- GaRuMn$_3$Sb$_5$ (P6$_3$mc, no. 186): r²SCAN+rVV10 density 6.99 g/cm³, energy above competing phases 139 meV/atom, cohesive energy 3.53 eV/atom, states at Fermi level 0.44 per eV per atom
- NiGe$_3$ (Cmce, no. 64): DFT-r2SCAN density 7.35 g/cm³, energy above competing phases 196 meV/atom, cohesive energy 4.01 eV/atom, states at Fermi level 0.34 per eV per atom
- ZrTi2C (P63/mmc): DFT-r2SCAN density 5.26 g/cm³, energy above competing phases 44 meV/atom, cohesive energy 6.19 eV/atom, states at Fermi level 0.48 per eV per atom
- Ag$_3$LaSb$_2$ (P2/c, no. 13): r²SCAN+rVV10 density 8.33 g/cm³, energy above competing phases 72 meV/atom, cohesive energy 3.72 eV/atom
- Ni$_2$Bi$_2$S$_5$ (P6$_3$/mmc, no. 194): r²SCAN+rVV10 density 6.03 g/cm³, energy above competing phases 184 meV/atom, cohesive energy 3.66 eV/atom, states at Fermi level 0.42 per eV per atom
- Bi$_4$Zn$_3$Ba$_3$ (Pnma, no. 62): DFT-r2SCAN density 7.24 g/cm³, energy above competing phases 17 meV/atom, cohesive energy 2.67 eV/atom, states at Fermi level 0.04 per eV per atom
- Y8Si (C2/m): DFT-r2SCAN density 4.36 g/cm³, energy above competing phases 49 meV/atom, cohesive energy 4.36 eV/atom, states at Fermi level 0.78 per eV per atom
- W$_2$NbCr$_4$O$_{14}$ (P4$_2$nm, no. 102): r²SCAN+U density 6.64 g/cm³, energy above competing phases 5 meV/atom